Relaxed structures from a DFT study of Sb on Co's site at the basal ⟨a⟩ edge dislocation in Co (P63/mmc)

They can include metastable forms and reference structures, such as a clean host or a free molecule. Learned potentials proposed many of the starting structures, and made any amorphous part.

The defect in the perfect supercell (Co255Sb, net moment 419.3 μB), relaxed in RPBE with the first 22 atoms held:
256
Lattice="20.1267 0 0 10.0633 16.312 0 0 0 8.7151" pbc="T T T"
Co 8.805 6.117 0.726
Co 11.321 6.117 0.726
Co 18.869 10.195 0.726
Co 21.385 10.195 0.726
Co 10.063 0 1.453
Co 10.063 4.078 1.453
Co 20.127 12.234 1.453
Co 10.063 2.039 2.905
Co 10.063 6.117 2.905
Co 20.127 10.195 2.905
Co 20.126 14.273 2.905
Co 8.805 6.117 5.084
Co 11.321 6.117 5.084
Co 18.869 10.195 5.084
Co 21.385 10.195 5.084
Co 10.063 0 5.81
Co 10.063 4.078 5.81
Co 20.127 12.234 5.81
Co 10.063 2.039 7.263
Co 10.063 6.117 7.263
Co 20.127 10.195 7.263
Co 20.126 14.273 7.263
Co 3.795 2.049 0.724
Co 6.3 2.041 0.726
Co 8.809 2.04 0.726
Co 11.319 2.04 0.726
Co 13.828 2.04 0.727
Co 16.333 2.049 0.726
Co 18.824 2.135 0.709
Co 21.431 2.135 0.708
Co 3.779 6.125 0.725
Co 6.291 6.117 0.726
Co 13.836 6.117 0.726
Co 16.349 6.125 0.725
Co 18.866 6.129 0.728
Co 21.389 6.129 0.728
Co 6.286 10.187 0.725
Co 8.803 10.183 0.727
Co 11.325 10.183 0.728
Co 13.843 10.187 0.725
Co 16.355 10.195 0.726
Co 23.899 10.195 0.726
Co 8.761 14.178 0.709
Co 11.367 14.178 0.708
Co 13.859 14.263 0.726
Co 16.363 14.271 0.727
Co 18.872 14.272 0.726
Co 21.382 14.272 0.726
Co 23.891 14.272 0.726
Co 26.397 14.264 0.726
Sb 0.001 0.001 1.454
Co 5.051 0 1.452
Co 7.559 0 1.453
Co 12.567 0 1.453
Co 15.075 0 1.451
Co 17.517 0 1.453
Co 2.528 4.096 1.455
Co 5.037 4.083 1.453
Co 7.55 4.078 1.453
Co 12.575 4.079 1.452
Co 15.087 4.083 1.452
Co 17.597 4.096 1.455
Co 20.126 4.104 1.453
Co 5.031 8.156 1.454
Co 7.545 8.152 1.452
Co 10.062 8.15 1.452
Co 12.579 8.152 1.452
Co 15.094 8.156 1.454
Co 17.609 8.159 1.452
Co 20.126 8.161 1.452
Co 22.643 8.159 1.453
Co 10.062 12.208 1.453
Co 12.591 12.215 1.455
Co 15.101 12.228 1.453
Co 17.613 12.233 1.452
Co 22.639 12.233 1.452
Co 25.151 12.229 1.453
Co 27.66 12.215 1.455
Co 12.674 16.31 1.454
Co 2.525 2.045 2.911
Co 5.04 2.041 2.904
Co 7.552 2.039 2.905
Co 12.575 2.04 2.905
Co 15.088 2.042 2.904
Co 17.602 2.045 2.912
Co 5.032 6.118 2.906
Co 7.548 6.115 2.905
Co 12.579 6.115 2.905
Co 15.095 6.118 2.906
Co 17.61 6.129 2.908
Co 20.127 6.129 2.912
Co 22.645 6.129 2.908
Co 7.546 10.183 2.908
Co 10.064 10.183 2.911
Co 12.582 10.183 2.908
Co 15.097 10.194 2.906
Co 17.612 10.197 2.905
Co 22.642 10.197 2.906
Co 25.158 10.194 2.905
Co 12.589 14.267 2.912
Co 15.103 14.27 2.905
Co 17.616 14.272 2.905
Co 22.638 14.272 2.905
Co 25.151 14.27 2.905
Co 27.665 14.267 2.912
Co 20.127 2.133 2.958
Co 10.064 14.179 2.959
Co 3.796 0 3.634
Co 6.3 0 3.631
Co 8.808 0 3.632
Co 11.317 0 3.632
Co 13.825 0 3.631
Co 16.329 0 3.634
Co 3.776 4.08 3.631
Co 6.291 4.078 3.631
Co 8.805 4.078 3.632
Co 11.319 4.078 3.631
Co 13.833 4.078 3.631
Co 16.348 4.08 3.63
Co 18.86 4.096 3.639
Co 21.392 4.096 3.639
Co 6.287 8.152 3.631
Co 8.803 8.152 3.631
Co 11.321 8.152 3.631
Co 13.838 8.152 3.631
Co 16.351 8.159 3.631
Co 18.867 8.159 3.631
Co 21.385 8.16 3.631
Co 23.901 8.159 3.631
Co 8.796 12.215 3.64
Co 11.328 12.216 3.64
Co 13.84 12.23 3.63
Co 16.355 12.234 3.631
Co 18.869 12.233 3.632
Co 21.383 12.234 3.631
Co 23.896 12.233 3.631
Co 26.411 12.231 3.631
Co 18.818 -0.001 3.705
Co 11.371 16.31 3.705
Co 1.265 2.05 5.103
Co 3.781 2.042 5.083
Co 6.296 2.039 5.083
Co 8.808 2.04 5.084
Co 11.32 2.04 5.083
Co 13.832 2.04 5.083
Co 16.346 2.042 5.084
Co 18.863 2.05 5.103
Co 3.776 6.121 5.084
Co 6.29 6.116 5.084
Co 13.837 6.115 5.084
Co 16.352 6.12 5.084
Co 18.869 6.127 5.091
Co 21.385 6.127 5.091
Co 6.288 10.191 5.084
Co 8.806 10.185 5.091
Co 11.322 10.184 5.091
Co 13.84 10.191 5.084
Co 16.354 10.196 5.084
Co 23.9 10.197 5.084
Co 8.799 14.262 5.104
Co 11.329 14.261 5.104
Co 13.845 14.27 5.084
Co 16.36 14.272 5.083
Co 18.871 14.272 5.084
Co 21.383 14.273 5.083
Co 23.895 14.272 5.083
Co 26.41 14.27 5.084
Co -0.001 0 5.817
Co 2.531 -0.001 5.813
Co 5.043 0 5.809
Co 7.553 0 5.81
Co 12.572 0 5.81
Co 15.082 0 5.809
Co 17.595 0 5.813
Co 2.521 4.088 5.81
Co 5.034 4.079 5.809
Co 7.549 4.077 5.81
Co 12.576 4.078 5.809
Co 15.091 4.079 5.809
Co 17.604 4.088 5.81
Co 20.126 4.087 5.812
Co 5.03 8.156 5.81
Co 7.545 8.152 5.809
Co 10.062 8.15 5.809
Co 12.58 8.151 5.809
Co 15.094 8.156 5.81
Co 17.608 8.16 5.809
Co 20.125 8.161 5.809
Co 22.643 8.16 5.809
Co 7.541 12.223 5.81
Co 10.062 12.224 5.812
Co 12.584 12.223 5.81
Co 15.098 12.232 5.809
Co 17.612 12.234 5.81
Co 22.64 12.234 5.809
Co 25.154 12.233 5.809
Co 2.535 2.05 7.259
Co 5.043 2.042 7.261
Co 7.553 2.04 7.262
Co 12.574 2.04 7.262
Co 15.085 2.042 7.262
Co 17.593 2.049 7.26
Co 20.127 2.048 7.267
Co 5.035 6.118 7.262
Co 7.548 6.115 7.263
Co 12.579 6.115 7.263
Co 15.093 6.118 7.262
Co 17.606 6.127 7.264
Co 20.127 6.13 7.266
Co 22.648 6.127 7.264
Co 7.543 10.185 7.263
Co 10.064 10.182 7.266
Co 12.585 10.185 7.263
Co 15.098 10.194 7.262
Co 17.612 10.197 7.263
Co 22.642 10.197 7.263
Co 25.156 10.194 7.262
Co 10.064 14.265 7.268
Co 12.598 14.263 7.26
Co 15.106 14.269 7.262
Co 17.617 14.272 7.262
Co 22.638 14.272 7.262
Co 25.148 14.27 7.262
Co 27.656 14.263 7.26
Co 1.309 0 7.92
Co 18.818 -0.001 7.921
Co 3.803 0 7.984
Co 6.302 0 7.988
Co 8.808 0 7.989
Co 11.316 0 7.989
Co 13.823 0 7.988
Co 16.323 0 7.985
Co 3.779 4.085 7.989
Co 6.293 4.079 7.988
Co 8.806 4.078 7.989
Co 11.319 4.078 7.988
Co 13.832 4.079 7.988
Co 16.346 4.086 7.989
Co 18.863 4.097 7.98
Co 21.39 4.098 7.98
Co 6.288 8.153 7.988
Co 8.803 8.152 7.987
Co 11.321 8.151 7.987
Co 13.837 8.153 7.988
Co 16.351 8.159 7.988
Co 18.867 8.16 7.987
Co 21.385 8.16 7.987
Co 23.901 8.159 7.988
Co 8.799 12.214 7.98
Co 11.325 12.215 7.98
Co 13.842 12.226 7.989
Co 16.356 12.232 7.989
Co 18.869 12.233 7.989
Co 21.382 12.234 7.988
Co 23.896 12.233 7.988
Co 26.41 12.226 7.989
